Calculated properties

Formula & Case & Theory & Remark & Result \\
\hline
elementary step *C6H6 → *cyclo[CCHCHCHCHCH] + *H on the Co(0001) facet & - & harmonic transition-state theory on r2SCAN+rVV10//rev-vdW-DF2 & the same calculation in rev-vdW-DF2 missed its lab check on barriers & log10 of the forward rate constant in s⁻¹ (200 °C) 3.9; log10 of the forward rate constant in s⁻¹ (300 °C) 5.5; log10 of the forward rate constant in s⁻¹ (400 °C) 6.7; log10 of the backward rate constant in s⁻¹ (300 °C, per site at unit coverages) 8.7; log10 of the reaction probability per collision from the gas (300 °C) 0.0 \\
Mo(cyclo-C(CHCH3)CHCHCHCH)* → Mo* + cyclo-C(CHCH3)CHCHCHCH* on Mo(110) & - & optB88-vdW//rev-vdW-DF2 & the same calculation in rev-vdW-DF2 missed its lab check; the barrier may be far too high, as the path may not begin at the reactant's lowest pose & activation barrier from the adsorbed reactant 0.23 eV \\
OH-terminated amorphous Al2O3 (7.2 OH nm⁻²) & reaction O-H* + Si(nBu)(OH)3 → O-Si(nBu)(OH)2* + H2O (Si(nBu)(OH)3 = butyltrihydroxysilane), lateral cell area 1.11 nm², under 10 Pa of gas & transition-state theory on rev-vdW-DF2//r2SCAN+rVV10 & this method missed its lab check on sticking probabilities; a lower path may exist; one patch of a glass that a learned potential made; the saddle covers only part of the step; the slab has a lower form; with estimated vibrations & log10 of the net rate per site in s⁻¹, ignoring competing reactions (150 °C) -1.1; log10 of the net rate per site in s⁻¹, ignoring competing reactions (250 °C) 1.2; log10 of the net rate per site in s⁻¹, ignoring competing reactions (350 °C) 0.6; log10 of the net rate per site in s⁻¹, ignoring competing reactions (450 °C) -0.1 \\
monoclinic HfO2 & Sr(Hf), spin state with total moment 2 μB for defect charge +2 and 1 μB for defect charge +1, metastable form of the defect at charge +2 & DFT (r2SCAN) & one charge would lose its carrier to a band; depends on the cell's size; the host itself traps this carrier about as well; this method missed its lab check & transition level above valence band (+2/+1) -0.19 eV; transition level below conduction band (+2/+1) 4.77 eV \\
low-density a-InGaZnO4 (ρ = 5.24 g/cm³) & O atom (bonded to 1 In and 2 Ga; 3.86 Å from the defect) at interstitial H (charge -1; as H on metal; nearest metals In at 1.8 Å, Zn at 2.0 Å, Zn at 2.4 Å, Zn at 2.5 Å and In at 3.2 Å) & DFT (r2SCAN) & such values missed their lab check; a learned potential made the glass; usually not the lowest form at this charge & quadrupole coupling C_Q of ¹⁷O 3.50 MHz; field-gradient asymmetry η 0.56 \\
clean (110) surface of RuAl & surface Ru atom (bonded to 6 Al and 4 Ru, and to 2 C of the adsorbate; 0.2 Å above the adsorbate-free surface's top heavy atom) beside intact adsorbed NiCp2, adsorbed at an areal density of 1.00/nm² & PBEsol ΔSCF on r2SCAN+rVV10 geometries & its lab check passed, but had no case like this; partly dissociated, with a bond stretched by over 18% & core-level Ru 3d5/2 binding-energy shift (relative to the substrate's own line) 0.26 eV \\
reaction tmm* → CH2C(CH)CH2* + H* on Ru(10-15) & tmm: trimethylenemethane & RPBE//rev-vdW-DF2 & - & activation barrier from the adsorbed reactant 0.84 eV \\
wurtzite AlN & Ti(Al)-Li(Al), charge-state-specific ground-state geometry & hybrid DFT (HSE06) & not checked against measurements & lowest principal value of the elastic dipole (positive if it expands the crystal) (charge 0) 2.6 eV; middle principal value of the elastic dipole (positive if it expands the crystal) (charge 0) 10.8 eV; highest principal value of the elastic dipole (positive if it expands the crystal) (charge 0) 11.0 eV \\
gaseous InCl(NH2) & name: amidochloroindium & B2GP-PLYP-D3(BJ)//ωB97X-D3(BJ) & not checked against measurements & vertical ionization energy 8.47 eV; adiabatic ionization energy 7.43 eV; vertical electron affinity 2.05 eV; adiabatic electron affinity 2.59 eV; anion vertical detachment energy 2.99 eV \\
interstitial O in a Mo(110)/m-HfO2(010)/Mo(110) stack & N = 9.4×10¹³ cm⁻², 1.4 Å from the electrode's outermost plane at interface 2 & LAK & one site in one model & number of Bader electrons that the electrode gains from the defect -0.90; Bader charge of the O atom -1.36 e \\
the gas-phase protolysis TaF5 + H2O2 → Ta(OOH)F4 + HF & - & ωB97M-V//ωB97X-D3(BJ) & this method missed its lab check on activation energies; the saddle lies below the separated products & activation enthalpy at 298 K (from separated reactants, singlet path) 11.7 kJ/mol \\
gas-phase dissociation InMe2(NH3) → InMe2 + NH3 & - & r2SCAN-D4//ωB97X-D3(BJ) & not checked against measurements & bond dissociation energy at 0 K 0.53 eV \\
oxygen vacancy (V_O) in the vicinity of the HfO2/Si(001) interface & 1.1 Å into the amorphous HfO2 from interface 1, the upper (001) face of Si against HfO2, total charge +1, reaction: H in the O vacancy → the vacancy + H on a nearby anion & DFT (r2SCAN) & one path at one site in one model; the products have a lower arrangement; only H's modes are counted; not checked against measurements & zero-point correction to the forward barrier (with hydrogen) -0.060 eV; zero-point correction to the forward barrier (with deuterium) -0.042 eV; zero-point correction to the reverse barrier (with hydrogen) -0.170 eV; zero-point correction to the reverse barrier (with deuterium) -0.120 eV; zero-point correction to the reaction energy (with hydrogen) 0.110 eV; zero-point correction to the reaction energy (with deuterium) 0.078 eV \\
gaseous ZnCl2(CO) & name: carbonyldichlorozinc & binary-encounter-Bethe (BEB) theory on Hartree-Fock orbitals with an ωB97M-V threshold & not checked against measurements & electron-impact ionization rate coefficient (Maxwellian electrons, kT = 2 eV) 1.8e-16 m³/s; electron-impact ionization rate coefficient (Maxwellian electrons, kT = 3 eV) 1.8e-15 m³/s; electron-impact ionization rate coefficient (Maxwellian electrons, kT = 5 eV) 1.3e-14 m³/s; electron-impact ionization rate coefficient (Maxwellian electrons, kT = 10 eV) 7.3e-14 m³/s \\
wurtzite GaN co-doped with Mg (12.5% of cation sites) and Zr (12.5% of cation sites) & fully relaxed Ga36Mg6Zr6N48 supercell, one special quasi-random structure & r2SCAN+rVV10 & - & mean Bader charge of Ga 1.65 e; mean Bader charge of Zr 2.29 e; mean Bader charge of Mg 1.70 e; mean Bader charge of N -1.74 e \\
dehydrated amorphous SiO2 with strained, exposed Si sites and 1.4 free OH/nm² & N atom (bonded to 2 H and N) of intact adsorbed N2H4, adsorbed at an areal density of 0.69/nm² & r2SCAN ΔSCF on r2SCAN+rVV10 geometries & its lab check passed, but had no case like this; one small patch, and a learned potential made the glass; the surface is metastable, as it has a lower form & core-level N 1s binding energy (from the vacuum level of the adsorbate-free surface, calibrated to one measured line) 407.06 eV \\